At the DFT-LDA level, P substituting for O in AmO2 (space group Fm-3m) (1 in 16) (remark: doubtful) shows an electronic DOS in a window of about ±0.4 eV centered on the Fermi energy of 0.982 states/eV per atom and a spin polarization near E_F of 98.53 %.
At the r2SCAN+rVV10 level, Sc2Rh4Cu2B (space group I4/mmm) shows an electronic DOS in a window of about ±0.4 eV centered on the Fermi energy of 0.333 states/eV per atom.
At the BLYP level, substitutional Mn on the Bi site in Au6GeBi2 (space group P-3, trigonal) (1 in 6) shows an electronic DOS in a window of about ±0.4 eV centered on the Fermi energy of 0.365 states/eV per atom, a spin polarization near E_F of -5.81 %, a net μ_spin per cell of 4.287 Bohr magnetons and a maximum site-projected spin moment of 3.975 Bohr magnetons.
According to r2SCAN meta-GGA, Sn2Cd2PbSeTe4 (space group Cmmm, orthorhombic) has an electronic DOS in a window of about ±0.4 eV centered on the Fermi energy of 0.141 states/eV per atom.
According to r2SCAN+D3(BJ), a neutral H interstitial defect in YPd6Al (space group P4/mmm, tetragonal) (32-atom cell) has an electronic DOS in a window of about ±0.4 eV centered on the Fermi energy of 0.542 states/eV per atom.
At the vdW-DF3-opt1 level, Ga substituting for Zn in NbIrZn (space group P-62m) (1 in 9) shows an electronic DOS in a window of about ±0.4 eV centered on the Fermi energy of 0.704 states/eV per atom.
According to HSE06 hybrid DFT, Ti8O15 (space group P-1, triclinic) has an electronic DOS in a window of about ±0.4 eV centered on the Fermi energy of 0.046 states/eV per atom, a spin polarization near E_F of 72.53 % and a maximum site-projected spin moment of 0.617 Bohr magnetons.
At the HSE06 hybrid DFT level, Zn3BN3 (space group P4/mmm) shows an electronic DOS in a window of about ±0.4 eV centered on the Fermi energy of 0.023 states/eV per atom.
At the SG4 level, Ta2WS6 (space group C2/m, monoclinic) shows an electronic DOS in a window of about ±0.4 eV centered on the Fermi energy of 0.322 states/eV per atom.
At the HSE12s level, substitutional Li on the Pt site (next to 11 Pt and 1 Ti) in TiPt8 (space group I4/mmm, tetragonal) (4.17% Li) shows an electronic DOS in a window of about ±0.4 eV centered on the Fermi energy of 0.551 states/eV per atom.
According to r2SCAN meta-GGA, Ga2Al (space group P4/mmm) has an electronic DOS in a window of about ±0.4 eV centered on the Fermi energy of 0.357 states/eV per atom.
At the HSE06 hybrid DFT level, a neutral In vacancy (2-fold site) in Rh2ZnIn5 (space group P4_2/m, tetragonal) (32-atom cell) shows an electronic DOS in a window of about ±0.4 eV centered on the Fermi energy of 0.291 states/eV per atom.
At the rev-vdW-DF2 level, a neutral In vacancy in Ba5Pt2In (space group Fmmm, orthorhombic) (32-atom cell) shows an electronic DOS in a window of about ±0.4 eV centered on the Fermi energy of 0.829 states/eV per atom.
According to HSE06 hybrid DFT, substitutional Mo on the Mn site in La2MnIr3P4 (space group P-4m2, tetragonal) (1 in 4) has an electronic DOS in a window of about ±0.4 eV centered on the Fermi energy of 0.299 states/eV per atom, a spin polarization near E_F of 7.84 %, a net μ_spin per cell of 12.54 Bohr magnetons and a maximum site-projected spin moment of 4.156 Bohr magnetons.
According to r2SCAN meta-GGA, TiMo5PtAl (space group Pmm2, orthorhombic) (remark: doubtful: the average over energy may be far from the value at the Fermi level itself, and can even change the other way) has an electronic DOS in a window of about ±0.4 eV centered on the Fermi energy of 0.911 states/eV per atom.
According to TASK, neutral Ga on the La site in La2AuGa7 (space group P-4m2, tetragonal) (30-atom cell) has an electronic DOS in a window of about ±0.4 eV centered on the Fermi energy of 0.265 states/eV per atom.